{"compound": "La2MgPdO6", "space_group": "P21/c", "system": "at 300 K", "method": "DFT (r2SCAN)", "cutoff frequency for 50% of the phonon heat transport in 100 nm grains [cm⁻¹]": 64, "cutoff frequency for 90% of the phonon heat transport in 100 nm grains [cm⁻¹]": 272}
{"compound": "SrBiVO5", "space_group": "P-1", "system": "at 600 kelvin", "method": "DFT (r2SCAN)", "cutoff frequency for 50% of the phonon heat transport in 100 nm grains [cm⁻¹]": 45, "cutoff frequency for 90% of the phonon heat transport in 100 nm grains [cm⁻¹]": 520}
{"compound": "CaSc2S4", "space_group": "Pnma", "system": "at 300 kelvin", "method": "DFT (r2SCAN)", "cutoff frequency for 50% of the phonon heat transport in 100 nm grains [cm⁻¹]": 92, "cutoff frequency for 90% of the phonon heat transport in 100 nm grains [cm⁻¹]": 232}
{"compound": "AgFeS2", "space_group": "I-42d", "system": "at 300 K", "method": "DFT (r2SCAN)", "cutoff frequency for 50% of the phonon heat transport in 100 nm grains [cm⁻¹]": 33, "cutoff frequency for 90% of the phonon heat transport in 100 nm grains [cm⁻¹]": 120}
{"compound": "SrWN3", "space_group": "C2/m", "system": "at 300 K", "method": "DFT (r2SCAN)", "cutoff frequency for 50% of the phonon heat transport in 100 nm grains [cm⁻¹]": 79, "cutoff frequency for 90% of the phonon heat transport in 100 nm grains [cm⁻¹]": 185}
{"compound": "orthorhombic LuGaO3", "system": "at 600 kelvin", "method": "DFT (r2SCAN)", "cutoff frequency for 50% of the phonon heat transport in 100 nm grains [cm⁻¹]": 75, "cutoff frequency for 90% of the phonon heat transport in 100 nm grains [cm⁻¹]": 372}
{"compound": "mercury(II) orthoborate", "space_group": "R-3c", "system": "at 300 kelvin", "method": "r2SCAN+rVV10", "cutoff frequency for 50% of the phonon heat transport in 100 nm grains [cm⁻¹]": 38, "cutoff frequency for 90% of the phonon heat transport in 100 nm grains [cm⁻¹]": 226}
{"compound": "monoclinic zinc diarsenide", "system": "at 300 kelvin", "method": "DFT (r2SCAN)", "cutoff frequency for 50% of the phonon heat transport in 100 nm grains [cm⁻¹]": 54, "cutoff frequency for 90% of the phonon heat transport in 100 nm grains [cm⁻¹]": 118}
{"compound": "Cd2UO5", "space_group": "C2/c", "system": "at 300 kelvin", "method": "DFT (r2SCAN)", "cutoff frequency for 50% of the phonon heat transport in 100 nm grains [cm⁻¹]": 64, "cutoff frequency for 90% of the phonon heat transport in 100 nm grains [cm⁻¹]": 523}
{"compound": "AlVMoO6", "space_group": "P42nm", "system": "at 300 K", "method": "r2SCAN+U", "cutoff frequency for 50% of the phonon heat transport in 100 nm grains [cm⁻¹]": 133, "cutoff frequency for 90% of the phonon heat transport in 100 nm grains [cm⁻¹]": 307}
{"compound": "RbLi6(BO3)2F", "space_group": "Pnma", "system": "at 300 kelvin", "method": "DFT (r2SCAN)", "cutoff frequency for 50% of the phonon heat transport in 100 nm grains [cm⁻¹]": 93, "cutoff frequency for 90% of the phonon heat transport in 100 nm grains [cm⁻¹]": 288}
{"compound": "BiGaO3", "space_group": "Pmc21", "system": "at 300 kelvin", "method": "DFT (r2SCAN)", "cutoff frequency for 50% of the phonon heat transport in 100 nm grains [cm⁻¹]": 68, "cutoff frequency for 90% of the phonon heat transport in 100 nm grains [cm⁻¹]": 392}